| Formula | Space group | Method | Mean distance from Nb to its 14 nearest neighbours [Å] |
|---|---|---|---|
| NbV5IrAu | Pmm2 | DFT (r2SCAN) | 2.840 |